formula & system & method & remark & result \\
\hline
gaseous Cu(dmp)2 & dmp: 3-dimethylaminopropyl & ωB97M-V//PBE0-D3(BJ) & - & multiplicity of the most stable spin state 2 \\
gaseous WCp2⁺ & cation of: bis(cyclopentadienyl)tungsten & ωB97M-V//ωB97X-D3(BJ) & - & GS spin multiplicity 4 \\
gaseous GaMe2(PH3)⁻ & anion of: dimethyl(phosphine)gallium & ωB97M-V//ωB97X-D3(BJ) & - & GS spin multiplicity 1 \\
gaseous Fe(PF3)⁺ & cation of: (trifluorophosphine)iron & ωB97M-V//ωB97X-D3(BJ) & - & GS spin multiplicity 4 \\
gaseous W(CO)5⁺ & cation of: pentacarbonyltungsten & ωB97M-V//ωB97X-D3(BJ) & - & GS spin multiplicity 2 \\
gaseous FeH2(CO)2⁻ & anion of: dicarbonyldihydridoiron & ωB97M-V//ωB97X-D3(BJ) & spin-contaminated & GS spin multiplicity 2 \\
gaseous Fe(acac)⁺ & cation of: (acetylacetonato)iron & ωB97M-V//ωB97X-D3(BJ) & - & GS spin multiplicity 5 \\
gaseous Sn(OEt)2 & - & ωB97M-V//PBE0-D3(BJ) & - & multiplicity of the most stable spin state 1 \\
gaseous Mo(NtBu)Me⁺ & cation of: (tert-butylimido)(methyl)molybdenum & ωB97M-V//ωB97X-D3(BJ) & - & GS spin multiplicity 3 \\
gaseous Al(iPr)2⁻ & anion of: diisopropylaluminium & ωB97M-V//ωB97X-D3(BJ) & - & GS spin multiplicity 1 \\
gaseous NiCp(allyl) & - & ωB97M-V//PBE0-D3(BJ) & - & multiplicity of the most stable spin state 1 \\
gaseous SiMe(SiH3) & name: methyl(silyl)silicon & ωB97M-V//ωB97X-D3(BJ) & - & GS spin multiplicity 1 \\
gaseous RuF4⁻ & anion of: ruthenium tetrafluoride & ωB97M-V//ωB97X-D3(BJ) & - & GS spin multiplicity 4 \\
gaseous SBr & - & ωB97M-V//PBE0-D3(BJ) & - & multiplicity of the most stable spin state 2 \\
gaseous WH3Cp & - & ωB97M-V//ωB97X-D3(BJ) & a ground state's spin is unsure & GS spin multiplicity 3 \\
gaseous IrMe2 & name: dimethyliridium & ωB97M-V//ωB97X-D3(BJ) & - & GS spin multiplicity 2 \\